rev-vdW-DF2 run on niobium telluride NbTe3 (P2_1/m) finished: total magnetic moment per atom = 0.0 Bohr magnetons per atom
r²SCAN run on protactinium uranium silicide Pa2USi (I4/mcm) (remark: the magnetic order is undecided) finished: total magnetic moment per atom = 0.0 Bohr magnetons per atom
r²SCAN run on KHgCd (Pmna) finished: total magnetic moment per atom = 0.0 Bohr magnetons per atom
PBE run on sodium yttrium oxide (C2/c) finished: total magnetic moment per atom = 0.0 Bohr magnetons per atom
r²SCAN run on Na3O4 (P-4m2) finished: total magnetic moment per atom = 0.1 Bohr magnetons per atom
r²SCAN run on NaGdIrH6 (F-43m) (remark: the magnetic order is undecided) finished: total magnetic moment per atom = 0.0 Bohr magnetons per atom
r²SCAN run on cesium bismuth copper bromide Cs2BiCuBr6 (Fm-3m) finished: total magnetic moment per atom = 0.0 Bohr magnetons per atom
r²SCAN+rVV10 run on LiSrMgN2 (P3m1) finished: total magnetic moment per atom = 0.2 Bohr magnetons per atom